Computed values

## AsP3 [R3], neutral H interstitial, 36-atom cell, As-rich
DFT (PBEsol) results
formation enthalpy: 0.78 eV

## Al$_{5}$LaRh [P4/mmm], point defect Zn$_{\mathrm{Al}}$ (3-fold site), 1 in every 20 substituted
r²SCAN+SOC results
substitution energy E$_{sub}$: 0.51 eV

## Rh$_{3}$TiZr$_{2}$ [Immm], neutral point defect Rh$_{\mathrm{i}}$, 36-atom supercell
HSE06 hybrid DFT results
density of states N(E) averaged over approximately E$_{F}$ ± 0.4 eV: 0.408 states/eV per atom

## Mo$_{3}$Ta$_{2}$ [R$\bar{3}$m]
r2SCAN meta-GGA results
lattice parameter a: 4.512 Å
unit-cell parameter c: 14.02 Å
mass density: 13.10 g/cm³
nearest-neighbor distance averaged over all atoms: 2.738 Å
shortest nearest-neighbor distance: 2.726 Å

## MgPtSc [P31m], point defect Ag$_{\mathrm{Mg}}$, 1 in every 9 substituted
r²SCAN+SOC results
remark: doubtful: it includes the strain energy of another functional's geometry
substitution energy E$_{sub}$: 0.59 eV

## AlAuGaMnRh$_{2}$Ti$_{2}$ [I2$_{1}$2$_{1}$2$_{1}$]
PET-OMat-S (machine-learned potential) results
G$_{Hill}$: 63.95 GPa
E$_{Hill}$: 170.8 GPa
highest zone-center phonon frequency of the computed cell: 344.6 cm-1
ΔH$_{mix}$ relative to Ti$_{2}$MnRh$_{2}$AuGa$_{2}$ (P$\bar{4}$m2) and Ti$_{2}$MnRh$_{2}$AuAl$_{2}$ (P$\bar{4}$m2): -0.109 meV per atom
Poisson's ratio (Hill): 0.335
v$_{L}$ (polycrystal): 5.258 km s⁻¹

## ZnSiO$_{3}$ (zinc metasilicate) [Ibam], point defect Cu$_{\mathrm{Zn}}$, 1 in every 8 substituted
PBEsol+U results
M$_{tot}$ per cell: 1 μB
maximum site-projected spin moment: 0.745 μB

## (110) B2 cesium hydride surface, 13.1 Å thick
HSE06 hybrid DFT results
remark: doubtful: the cell, or its vacuum, may be too small for this result
electron affinity: 0.63 eV

## Hf$_{2}$N$_{4}$NbV [Cm], neutral point defect Va$_{\mathrm{N}}$ (next to 4 Hf, 1 Nb and 1 V), 32-atom supercell
r²SCAN+SOC results
density of states N(E) averaged over approximately E$_{F}$ ± 0.4 eV: 0.290 states/eV per atom

## Sr2CaPt6PdB2 [P-1], neutral Sr vacancy, 36-atom cell, from the pure elements
PET-MAD-S 1.6 (machine-learned potential) results
formation enthalpy: 2.21 eV

## Ca$_{3}$GeN$_{3}$ [R$\bar{3}$]
HSE06 hybrid DFT results
calculated band gap: 1.24 eV

## AlGa$_{4}$N$_{3}$P$_{2}$ [C2], point defect In$_{\mathrm{Ga}}$ (4-fold site), 1 in every 12 substituted
HSE06 hybrid DFT results
substitution energy E$_{sub}$: 1.09 eV